Calculated properties

compound, symmetry, theory, result
Hf5C4O, C2/m, DFT-r2SCAN, volume 12.4 Å³ per atom
ZnTiN2, P63/mmc, DFT-r2SCAN, energy of formation -0.76 eV per atom